When TiZrHfSiO8 (space group Imm2) is calculated with HSE06 (remark: doubtful: it includes the strain energy of another functional's geometry), the ΔH_mix relative to HfZrTi2O8 (Imm2) and HfZrSi2O8 (Imm2) is 2.479 meV per atom.